{"compound": "4H-carborundum", "system": "vacancy on the Si sublattice adjacent to a B substitutional on C", "method": "HSE", "remark": "B_C–v_Si(-2) can rearrange into a lower defect; B_C–v_Si can rearrange into a lower defect", "spin magnetic moment in the -2 charge state [μB]": 1}
{"compound": "baddeleyite-type hafnium(IV) oxide", "system": "vacancy on the Hf sublattice", "method": "HSE", "remark": "the host may rearrange around v_Hf(0)", "spin magnetic moment in the 0 charge state [μB]": 0}